Crystal	Space group	System	measured	Theory	Remark	Result
wurtzite InN	P63mc	+1% biaxial strain in the (10-10) plane	-	SevenNet-l3i5+D3(BJ) (machine-learned potential)	-	minimum optical phonon frequency ω<sub>min</sub> at the Γ point (imaginary modes negative) 83.81 1/cm
GeSb<sub>2</sub>Se<sub>2</sub>Te<sub>2</sub>	-	2D sheet	-	DFT-LDA	doubtful	electron affinity (EA) 5.10 eV
rutile-type zirconium(IV) oxide	No. 136	-	ZrO2 (monoclinic, P21/c): formation enthalpy = -259 kcal/mol, or -3.74 eV/atom (298 K)	DFT (PBEsol)	-	formation energy -3.48 eV atom⁻¹
ReGe<sub>2</sub>	No. 139	-	ReGe2 (phase not stated): formation enthalpy = -8.37 kJ/mol (vapor-tension measurements)	DFT (PBE)	-	formation energy 0.26 eV atom⁻¹
InGaS<sub>2</sub>	-	2D sheet	-	GLLB-SC	-	effective mass of electrons 0.24 m₀
LiBiSe<sub>2</sub>	No. 99	-	-	PET-MAD-S 1.6 (machine-learned potential)	-	formation energy -0.76 eV atom⁻¹
FeIr<sub>3</sub>Sn<sub>4</sub>	No. 146	+2.4% biaxial strain parallel to (0001)	-	RPBE	not the ground state; doubtful: it includes the strain energy of another functional's geometry	E<sub>strain</sub> -8.817 meV/atom
SiHfCN	No. 123	-	-	DFT (PBE)	-	DOS near E<sub>F</sub> (about ±0.2 eV) 0.280 states/eV per atom; average electron speed at the Fermi level 8.149 10⁵ m/s; modulus of rigidity (Hill average) 111.1 GPa; E<sub>VRH</sub> 280.1 GPa; stiffness matrix element C11 352.6 GPa; stiffness matrix element C12 72.26 GPa
RbCdBr3	Pm-3m	-	-	r2SCAN meta-GGA	-	effective mass of electrons 0.19 m₀
LaTaO4	P-4m2	-	-	MS2	-	direction-averaged hole mass m<sub>h</sub> (harmonic mean) 8.728 m₀
AgO<sub>4</sub>I	No. 121	-1% biaxial strain parallel to (001)	-	vdW-DF-C09	without LO-TO splitting	highest Γ-point phonon frequency 664 1/cm
MoP (molybdenum monophosphide)	No. 187	-	-	r2SCAN meta-GGA	-	DOS near E<sub>F</sub> (about ±0.2 eV) 0.381 states/eV per atom; average electron speed at the Fermi level 6.266 10⁵ m/s